Relaxed structures from a DFT study of the gas-phase ligand exchange Co(acac)2 + SiH(CH3)3 → CoH(acac) + Si(CH3)3(OC(CH3)(CHC(CH3)(O))); acac: acetylacetonate

They can include metastable forms and fragments. Learned potentials proposed many of the starting structures.

The products' complex (13 C, 1 Co, 24 H, 4 O and 1 Si atoms, quartet), relaxed in ωB97X-D3(BJ):
43
pbc="F F F"
Co 1.761 -0.982 -0.869
C 1.285 2.002 0.584
H 1.056 2.948 1.091
H 1.499 1.226 1.335
H 2.195 2.111 -0.025
C 0.158 1.528 -0.299
O 0.293 0.487 -0.963
C -1.052 2.326 -0.348
H -1.057 3.257 0.219
C -2.169 2.036 -1.08
C -3.34 2.974 -1.142
H -3.524 3.246 -2.194
H -3.178 3.885 -0.552
H -4.243 2.455 -0.78
O -2.316 0.95 -1.82
C 5.367 0.374 0.966
H 5.298 1.445 0.72
H 6.05 -0.082 0.233
H 5.781 0.256 1.976
C 3.999 -0.254 0.814
O 3.474 -0.136 -0.336
C 3.414 -0.891 1.929
H 3.994 -0.906 2.853
C 2.149 -1.514 1.954
C 1.666 -2.143 3.242
H 0.689 -1.71 3.508
H 2.368 -2.007 4.074
H 1.508 -3.219 3.07
O 1.344 -1.594 0.975
C -2.162 -1.007 0.354
H -2.696 -1.913 0.684
H -2.489 -0.179 1.004
H -1.087 -1.171 0.513
Si -2.599 -0.678 -1.425
H 1.711 -1.946 -2.14
C -1.686 -1.703 -2.661
H -1.956 -2.765 -2.537
H -1.96 -1.404 -3.685
H -0.594 -1.615 -2.552
C -4.445 -0.884 -1.639
H -4.738 -1.933 -1.467
H -4.759 -0.608 -2.658
H -5.007 -0.259 -0.926
